Simulation summary

A Ga atom (bonded to 4 O; to 5 O without the defect; 2.06 Å from the defect) at an O vacancy (charge 0; the missing O was bonded to 4 Ga; nearest metals Ga at 2.0 Å, Ga at 2.1 Å, Ga at 2.3 Å, Ga at 2.3 Å and Ga at 3.1 Å) in amorphous Ga2O3 was studied in LAK on r2SCAN geometries (remark: such values missed their lab check; a learned potential made the glass; the sign means little, as η is near 1), where its quadrupole coupling C_Q of ⁷¹Ga equals -20.5 MHz. A Ga atom (bonded to 4 O at 1.83 to 1.86 Å) (the highest in coupling of 3 such) in amorphous In-Ga-O with In:Ga = 1:5 (quenched structure 3, no defects) was studied in r²SCAN (remark: such values missed their lab check; a learned potential made the glass), where its quadrupole coupling C_Q of ⁷¹Ga equals 13.9 MHz and its field-gradient asymmetry η equals 0.38. A Ga atom (bonded to 4 O; 2.94 Å from the defect) at an O vacancy (charge +2; the missing O was bonded to 2 Ga and 1 Zn; nearest metals Zn at 2.5 Å, Ga at 2.9 Å, Ga at 2.9 Å, Zn at 2.9 Å and Ga at 3.1 Å) in amorphous Ga-Zn-O with Ga:Zn = 1:1 was studied in LAK on r2SCAN geometries (remark: such values missed their lab check; a learned potential made the glass; includes a lasting rearrangement of the glass), where its quadrupole coupling C_Q of ⁷¹Ga equals -33.8 MHz. Within HSE06 on r2SCAN geometries, a Ga atom (bonded to 4 O at 1.81 to 1.87 Å) (the lower in coupling of 2 such) in amorphous InGaZnO_x (In/Ga/Zn molar ratio 1/4/1) (quenched structure 5, no defects) (remark: such values missed their lab check; a learned potential made the glass) is found to have a quadrupole coupling C_Q of ⁷¹Ga of -20.6 MHz. A Ga atom (bonded to 5 O; 3.78 Å from the defect) at an O vacancy with one H 2.2 Å away (charge -1; as H on metal; the missing O was bonded to 2 Ga and 1 Zn; the metals nearest to the vacant site are Ga at 1.6 Å, Ga at 1.7 Å, Zn at 2.4 Å, Ga at 3.0 Å and Ga at 3.1 Å) in amorphous Ga-Zn-O with Ga:Zn = 5:1 was studied in LAK on r2SCAN geometries (remark: such values missed their lab check; a learned potential made the glass; metals trap two of the electrons), where its quadrupole coupling C_Q of ⁷¹Ga equals 16.7 MHz. A Ga atom (bonded to 5 O at 1.86 to 2.06 Å) in amorphous In-Ga oxide (In:Ga = 2:1) (defect-free, quenched sample 5) was studied in r²SCAN (remark: such values missed their lab check; a learned potential made the glass), where its quadrupole coupling C_Q of ⁷¹Ga equals 12.9 MHz and its field-gradient asymmetry η equals 0.74. Within HSE06 on r2SCAN geometries, a Ga atom (bonded to 4 O at 1.79 to 1.99 Å) in amorphous Ga-Zn-O with Ga:Zn = 2:1 (quenched structure 3, no defects) (remark: such values missed their lab check; a learned potential made the glass; the sign means little, as η is near 1) is found to have a quadrupole coupling C_Q of ⁷¹Ga of 21.4 MHz. A Ga atom (bonded to 4 O; to 5 O without the defect; 2.22 Å from the defect) at an O vacancy (charge +2; the missing O was bonded to 2 In and 1 Ga; nearest metals Ga at 2.2 Å, In at 2.5 Å, Ga at 2.5 Å, In at 2.9 Å and In at 3.5 Å) in amorphous In-Ga-O with In:Ga = 1:2 was studied in HSE06 on r2SCAN geometries (remark: such values missed their lab check; a learned potential made the glass), where its quadrupole coupling C_Q of ⁷¹Ga equals 21.0 MHz.